Simulation summary

Crystal & System & Method & Remark & log10 θeq of the intact molecule at 250 °C, neglecting reactions \\
\hline
amorphous SiO2 with 4.1 OH per nm² & (cyclopentadienyl)tris(dimethylamido)hafnium adsorbed on a full inhibitor layer of pivalic acid (bound by tBuCOOH + OH* → C5H9O2* + H2O; 2.8 per nm²), less one molecule per cell,, 1.45 nm² cell, gas at 10 Pa & transition-state theory on rev-vdW-DF2//r2SCAN+rVV10 & not checked against measurements; one patch of a glass that a learned potential made; the slab has a lower form; with estimated vibrations & -7.3 \\
amorphous Si₃N₄ with 4.3×10¹⁴ cm⁻² NH₂ and 4.3×10¹⁴ cm⁻² NH & (ethylcyclopentadienyl)(pyrrolyl)ruthenium adsorbed on a full inhibitor layer of acetylacetone (enol) (bound by Hacac + NH2* → C5H7O2* + NH3; 3.4 per nm²), less one molecule per cell,, 1.16 nm² cell, gas at 10 Pa & transition-state theory on rev-vdW-DF2//r2SCAN+rVV10 & not checked against measurements; one patch of a glass that a learned potential made; the slab has a lower form; with estimated vibrations & -8.0 \\
bare W(110) surface & Mo(CO)6 adsorbed on a full inhibitor layer of octylphosphonic acid (bound by OctPO3H2 → PC8H18O3* + ½ H2; 5.4 per nm²), less one molecule per cell,, 1.48 nm² cell, gas at 10 Pa & transition-state theory on optB88-vdW//r2SCAN+rVV10 & not checked against measurements; the reference layer relaxed to a lower form; with estimated vibrations & -6.5 \\
bare Ru(0001) surface & RuO4 adsorbed on a full inhibitor layer of butanal (bound by butanal → C4H7O* + ½ H2; 3.8 per nm²), 1.57 nm² cell, gas at 10 Pa & transition-state theory on rev-vdW-DF2//r2SCAN+rVV10 & not checked against measurements; it binds more strongly between the inhibitors; the adsorbed precursor is ionized, so this holds only at about one per cell; with estimated vibrations & -3.4 \\